Simulation summary

hydrogen interstitial in melt-quenched amorphous InGaZnO4 (3 K/ps), 168-atom model no. 4, E_F = E_CBM, chemical potential from ½H2 / HISS (remark: a learned potential made the glass; the activation energy is too high, to judge by measurements) / sum of the lowest formation energy and the long-range migration barrier, charge +1 0.79 eV